DFT results

baddeleyite-type hafnia, Cu interstitial adjacent to Hf-site Al, charge +3, spin 1/2, about C1 symmetry, nucleus: O with 3 Hf at 2.14 to 2.20 Å, with the most spin by r2SCAN on HSE06 geometries (remark: in a test radical the isotropic part was over 25% off the all-electron value) → ¹⁷O hyperfine coupling (A_xx + A_yy + A_zz)/3 -86.3 MHz, ¹⁷O anisotropic HFCC A_aniso (A∥ = A_iso + 2A_aniso) -105 MHz
monoclinic zirconium dioxide (P2_1/c, No. 14), O self-interstitial adjacent to Zr-site Si, charge +1, spin 1/2, about C1 symmetry, nucleus: O with 4 Zr at 2.13 to 2.27 Å, 3.62 Å from the atom with the most spin by PBEsol on HSE06 geometries → ¹⁷O hyperfine coupling (A_xx + A_yy + A_zz)/3 -4.03 MHz, ¹⁷O anisotropic HFCC A_aniso (A∥ = A_iso + 2A_aniso) -4.20 MHz, electric quadrupole interaction constant eQV_zz/h of O-17 -0.80 MHz, net spin within the atom's Voronoi cell 0.025 electrons
MgO (Fm-3m), Al on Mg's site next to a vacancy of Mg, charge +1, spin 1, about C2v symmetry, nucleus: O with 6 Mg at 2.08 to 2.14 Å, 2.95 Å from the atom with the most spin, mean of 4 alike by DD-PBE0 on HSE06 geometries → ¹⁷O hyperfine coupling (A_xx + A_yy + A_zz)/3 -1.17 MHz, ¹⁷O anisotropic HFCC A_aniso (A∥ = A_iso + 2A_aniso) -1.98 MHz, electric quadrupole interaction constant eQV_zz/h of O-17 -0.58 MHz, net spin within the atom's Voronoi cell 0.020 electrons
hexagonal lanthana (P-3m1, No. 164), O-site C, charge 0, spin 1, on the O site with 6 La at a mean 2.73 Å, about C2h symmetry, nucleus: O with 4 La at 2.34 to 2.44 Å, 5.07 Å from the atom with the most spin, mean of 4 alike by PBEsol on HSE06 geometries → ¹⁷O hyperfine coupling (A_xx + A_yy + A_zz)/3 -1.68 MHz, ¹⁷O anisotropic HFCC A_aniso (A∥ = A_iso + 2A_aniso) -0.91 MHz, electric quadrupole interaction constant eQV_zz/h of O-17 -0.48 MHz, net spin within the atom's Voronoi cell 0.011 electrons
β-gallium(III) oxide (C2/m, No. 12), Ga-site Zr adjacent to Ga-site Fe, charge +1, spin 5/2, on the Ga site with 6 O at a mean 2.00 Å and the Ga site with 6 O at a mean 2.00 Å, about C1 symmetry, nucleus: O with 1 Ga at 1.85 Å, 1 Fe at 2.01 Å and 1 Zr at 2.01 Å, 2.01 Å from the atom with the most spin by r2SCAN on HSE06 geometries (remark: in a test radical the isotropic part was over 25% off the all-electron value) → ¹⁷O hyperfine coupling (A_xx + A_yy + A_zz)/3 -13.8 MHz, ¹⁷O anisotropic HFCC A_aniso (A∥ = A_iso + 2A_aniso) -2.14 MHz
α-aluminum oxide, Al-site Zn adjacent to Al-site Si, charge +1, spin 1/2, about C1 symmetry, nucleus: O with 4 Al at 1.85 to 1.99 Å, 5.92 Å from the atom with the most spin by PBEsol on HSE06 geometries → ¹⁷O hyperfine coupling (A_xx + A_yy + A_zz)/3 -3.27 MHz, ¹⁷O anisotropic HFCC A_aniso (A∥ = A_iso + 2A_aniso) -5.20 MHz, electric quadrupole interaction constant eQV_zz/h of O-17 2.21 MHz, net spin within the atom's Voronoi cell 0.032 electrons
antiferrodistortive STO, Ti-site Re, charge +2, spin 1/2, about C1 symmetry, nucleus: O with 1 Re at 1.96 Å, 1 Ti at 1.99 Å and 2 Sr at 2.73 to 2.80 Å, 1.96 Å from the atom with the most spin by PBEsol on HSE06 geometries (remark: some of the distortion may be the host's own) → ¹⁷O hyperfine coupling (A_xx + A_yy + A_zz)/3 1.21 MHz, ¹⁷O anisotropic HFCC A_aniso (A∥ = A_iso + 2A_aniso) -6.67 MHz, electric quadrupole interaction constant eQV_zz/h of O-17 -2.35 MHz, net spin within the atom's Voronoi cell 0.053 electrons
alpha-quartz GeO2 (P3121), F on O's site next to a vacancy of Ge, charge 0, spin 1/2, about C1 symmetry, nucleus: O with 2 Ge at 1.74 to 1.75 Å, 2.88 Å from the atom with the most spin by r2SCAN on HSE06 geometries (remark: in a test radical the isotropic part was over 25% off the all-electron value) → ¹⁷O hyperfine coupling (A_xx + A_yy + A_zz)/3 -11.2 MHz, ¹⁷O anisotropic HFCC A_aniso (A∥ = A_iso + 2A_aniso) -3.20 MHz
HfSiO4 (I41/amd), Si on Hf's site next to Y on Hf's site, charge 0, spin 1/2, about Cs symmetry, nucleus: O with 1 Si at 1.61 Å and 2 Hf at 2.12 to 2.27 Å, 2.7 Å from the atom with the most spin, mean of 2 alike by DD-PBE0 on HSE06 geometries (remark: a lower, rearranged state exists) → ¹⁷O hyperfine coupling (A_xx + A_yy + A_zz)/3 -1.50 MHz, ¹⁷O anisotropic HFCC A_aniso (A∥ = A_iso + 2A_aniso) -4.92 MHz, net spin within the atom's Voronoi cell 0.025 electrons
ordered Hf0.5Zr0.5O2 (Pc, No. 7), Zr-site Y adjacent to Hf-site Al, polar orthorhombic phase, Hf and Zr in alternate (001) planes, charge -1, spin 1/2, about C1 symmetry, nucleus: O with 2 Hf at 2.02 to 2.22 Å and 1 Zr at 2.18 Å, 2.59 Å from the atom with the most spin by r2SCAN on HSE06 geometries (remark: this charge is never the stable one; in a test radical the isotropic part was over 25% off the all-electron value) → ¹⁷O hyperfine coupling (A_xx + A_yy + A_zz)/3 -19.1 MHz, ¹⁷O anisotropic HFCC A_aniso (A∥ = A_iso + 2A_aniso) -15.2 MHz
alpha-quartz silicon dioxide, Si-site Sn adjacent to Si-site Hf, charge +1, spin 1/2, about C1 symmetry, nucleus: O with 1 Sn at 2.01 Å and 1 Hf at 2.28 Å, with the most spin by PBEsol on HSE06 geometries → ¹⁷O hyperfine coupling (A_xx + A_yy + A_zz)/3 -21.3 MHz, ¹⁷O anisotropic HFCC A_aniso (A∥ = A_iso + 2A_aniso) -107 MHz, electric quadrupole interaction constant eQV_zz/h of O-17 -9.71 MHz, net spin within the atom's Voronoi cell 0.747 electrons
wurtzite zinc(II) oxide (P6_3mc, No. 186), Zn-site Si adjacent to Zn-site Cu, charge +2, spin 1/2, about C1 symmetry, nucleus: O with 1 Cu at 1.89 Å and 3 Zn at 1.95 to 2.03 Å, 1.89 Å from the atom with the most spin by HSE06 → ¹⁷O hyperfine coupling (A_xx + A_yy + A_zz)/3 -13.6 MHz, ¹⁷O anisotropic HFCC A_aniso (A∥ = A_iso + 2A_aniso) -10.9 MHz, electric quadrupole interaction constant eQV_zz/h of O-17 -0.87 MHz, electric field gradient asymmetry parameter 0.62, net spin within the atom's Voronoi cell 0.059 electrons, atomic s spin population ρ_s (PAW sphere) 0.002 electrons